Calculated properties

We ran DFT (r2SCAN) on Os on Si's site in Ti5Si3 (P63/mcm) (rich limits set by the pure elements or spontaneous vacancies, ignoring other compounds) (remark: not checked against measurements) and found that its Os impurity formation energy in the Ti-rich limit, referenced to bulk Os is -0.36 eV and its Os impurity formation energy in the Si-rich limit, referenced to bulk Os is 1.81 eV. When the Ge_i defect in TaN (tantalum nitride) (#189) is calculated with DFT (r2SCAN) (remark: not checked against measurements; may not be converged with the cell's size; it pushes an atom of N off its site), the heat of solution of Ge from bulk germanium is 7.68 eV. We ran r2SCAN+rVV10 on rescaled r2SCAN geometries on P bound to the Ir vacancy in IrO2 (iridium oxide) (#136) (P neighboring 6 O, incl. Ir vacancy formation, μ_P from P2(g), μ_Ir from pure Ir) (remark: not checked against measurements) and found that its solution energy without ZPE correction is -3.20 eV and its zero-point-corrected dissolution energy (zero-point term from r²SCAN) is -3.15 eV. When the K_Al defect in intermetallic AuAl2 (#225) (chemical-potential range limited by precipitation of the pure elements or by vacancies forming spontaneously, without other compounds as competing phases) is calculated with optB86b-vdW on r2SCAN geometries (remark: not checked against measurements; may not be converged with the cell's size), the K impurity formation energy in the Au-rich limit, referenced to bulk K is 2.33 eV and the K impurity formation energy in the Al-rich limit, referenced to bulk K is 2.99 eV. We ran DD-PBE0 on r2SCAN geometries on an extra W atom in borosilicate glass with four B to 15 Si (charge +2, Fermi level at mid-gap, mean over cells' lowest sites) (remark: not checked against measurements; the glass is a bond-switching model) and found that its solution energy referenced to the isolated W atom is -1.63 eV. We ran RPBE on r2SCAN geometries on the Rh_Ti defect in TiN (titanium nitride) (#225) (remark: not checked against measurements) and found that its solution energy of Rh relative to bulk Rh and bulk Ti is 5.58 eV. When Au on Nb's site in NbB2 (P6/mmm) is calculated with optB86b-vdW on r2SCAN geometries (remark: not checked against measurements), the solution energy of Au relative to bulk Au and bulk Nb is 5.32 eV. When the Ca_Al defect in Al (#225) is calculated with RPBE on r2SCAN geometries (remark: not checked against measurements), the heat of solution of Ca from bulk calcium is 0.51 eV. When Ag_i in a-SiBCN:H (8% H) (q = -1 e, Fermi level in mid-gap, arithmetic mean over the global-minimum sites of the cells) is calculated with PBEsol on r2SCAN geometries (remark: not checked against measurements; the glass is a bond-switching model; the guest binds to a flaw of the glass in some cells), the incorporation energy with respect to bulk Ag is 0.95 eV and the solution energy referenced to the isolated Ag atom is -2.13 eV. We ran DFT (r2SCAN) on the Y_Si defect in IrSi (iridium silicide) (#62) (remark: not checked against measurements) and found that its solution energy of Y relative to bulk Y and bulk Si is 1.71 eV. When an additional Sn atom in phosphosilicate glass (PSG) containing one P atom for every eight Si atoms (q = +2 e, Fermi level in mid-gap, arithmetic mean over the global-minimum sites of the cells) is calculated with HSE06 on r2SCAN geometries (remark: not checked against measurements; the glass is a bond-switching model), the solution energy referenced to the isolated Sn atom is -1.30 eV. We ran PBEsol on r2SCAN geometries on the Ca_Si defect in Mo3Si (molybdenum silicide) (#223) (remark: not checked against measurements) and found that its solution energy of Ca relative to bulk Ca and bulk Si is 5.23 eV.